Computed values

According to hybrid DFT (HSE06), Rh-site Pd (PdRh) in trigonal CoRhRu (P3m1) (1 in every 9 substituted) (remark: doubtful: it includes the strain energy of another functional's geometry) has a ΔE$_{sub}$ of 0.14 eV. According to DFT (PBEsol), a neutral Ba vacancy in NaBaIrH6 (F-43m) (72-atom cell, from the pure elements) has a defect formation enthalpy ΔH$_f$ of 7.98 eV. According to DFT (r2SCAN), orthorhombic GaAl$_5$In$_2$Sb$_2$As$_6$ (Fmm2) has a calculated electronic band gap of 1.06 eV. At the vdW-DF-C09 level, the (001) surface of Ta2Pt (I4/mmm) (12.7 Å film) (remark: doubtful: it includes the strain energy of another functional's geometry) shows a γ$_{surf}$ of 3.88 J m-2. According to r²SCAN+rVV10, a neutral Ni vacancy defect (VNi) in tetragonal NiBa$_2$O$_4$ (I4/mmm) (relative to the pure elements, supercell of 35 atoms) has a defect formation enthalpy ΔH$_f$ of 4.49 eV. At the DFT (r2SCAN) level, Pb-site Bi (BiPb) (site 2 of 3) in monoclinic HgSn$_2$Pb$_3$Te$_6$ (Pm) (1 in every 6 substituted) shows a ΔE$_{sub}$ of 0.54 eV. According to BEEF-vdW, a (11$\bar{2}$0)-oriented trigonal TiLiTe$_2$ surface (P$\bar{3}$m1) (slab thickness = 9.7 Å) (remark: doubtful: it includes the strain energy of another functional's geometry) has a γ$_{surf}$ of 0.44 J m-2. At the DFT (r2SCAN) level, a neutral Al vacancy defect (VAl) (next to 4 Cu and 4 Rh) in orthorhombic Al$_4$CuRh$_3$ (Pmmm) (relative to the pure elements, supercell of 32 atoms) shows a defect formation enthalpy ΔH$_f$ of 2.24 eV. According to DFT (LDA), a neutral Te-on-Ge antisite (TeGe) (site 1 of 5) in monoclinic SnGe$_7$Te$_8$ (Pm) (relative to the pure elements, supercell of 32 atoms) (remark: doubtful: it includes the strain energy of another functional's geometry) has a defect formation enthalpy ΔH$_f$ of 0.42 eV. At the HSE12 level, cubic NiIrBa$_2$O$_6$ (Fm$\bar{3}$m) shows a calculated largest eigenvalue gap in the neighborhood of the Fermi level of 2.025 eV, a calculated energy gap between occupied and unoccupied states of 2.025 eV and a largest local magnetic moment (spin contribution) of 1.780 Bohr magnetons. At the DFT (PBEsol) level, a (100)-oriented tetragonal CdBaAsF surface (P4/nmm) (slab thickness = 10.9 Å) shows a calculated smallest valence-to-conduction band gap at the same k-point of 0.926 eV. According to r²SCAN+rVV10, a (110)-oriented cubic CoRuMnV surface (F$\bar{4}$3m) (slab thickness = 6.2 Å) (remark: doubtful) has a density of states N(E) averaged over approximately E$_F$ ± 0.2 eV of 0.813 states/eV per atom, a spin polarization near E$_F$ of -28.79 % and a largest local magnetic moment (spin contribution) of 3.995 Bohr magnetons. At the hybrid DFT (HSE06) level, an ultrathin sheet of ZrBrCl (remark: doubtful) shows an IP of 4.34 eV. At the PET-OMat-S (machine-learned potential) level, a (100)-oriented monoclinic Zn$_5$Pd$_6$Fe surface (C2/m) (slab thickness = 19.6 Å) shows a γ$_{surf}$ of 1.07 J m-2. At the MACE-MPA-0 (machine-learned potential) level, BaCuAgO2 (C2/c) shows a bulk modulus B$_0$ of 51 GPa. According to DFT (r2SCAN), the (110) surface of Hf3MnIr2 (P4/mmm) (9.2 Å film) has a magnetization M of 0.28 μB per atom. According to PET-OMat-S (machine-learned potential), a (11$\bar{2}$0)-oriented trigonal HgCd$_2$SSe$_2$ surface (P3m1) (slab thickness = 8.5 Å) has a γ$_{surf}$ of 0.22 J m-2. According to OFR2, Ag-site Au (AuAg) in hexagonal AgTi$_4$C$_3$ (P6$_3$/mmc) (25% Au-doped) has a density of states N(E) averaged over approximately E$_F$ ± 0.4 eV of 0.444 states/eV per atom. At the HISS level, the (001) surface of Ba2P (Fd-3m) (13.1 Å film) shows a calculated electronic band gap of 0.00 eV. At the rVV10 level, an ultrathin sheet of monoclinic Pt$_2$IrS$_6$ (C2/m) (N = 2 layers) shows an energy of cleavage of 0.50 J m-2. According to DFT (r2SCAN), O substituting for S (site 1 of 2) in Ag2HgSnS3Se (Cm) (1 in 12) has a length of lattice vector a of 8.171 Å, a cell parameter along the b axis of 8.106 Å, a cell length c of 7.245 Å, an average distance from the dopant site to its 4 nearest neighbors of 2.275 Å and a lattice volume change on a per-atom basis of -2.695 %. At the hybrid DFT (HSE06) level, CdZn2S3 (Cc) shows a calculated electronic band gap of 2.84 eV. According to DFT (r2SCAN), tetragonal Sn$_2$Si$_3$C$_2$Ge$_3$ (I$\bar{4}$m2) has a density of states N(E) averaged over approximately E$_F$ ± 0.2 eV of 0.097 states/eV per atom. At the DFT (r2SCAN) level, a neutral Sc vacancy in Sc2NbB6 (P6/mmm) (27-atom cell, from the pure elements) shows a defect formation enthalpy ΔH$_f$ of 5.23 eV.